- AlB₃N₄ [Cm, #8], +1.6% [100] uniaxial strain: PBEsol on HSE06 bands with spin–orbit coupling μe along the stress axis at 300 K 62.31 cm2/V·s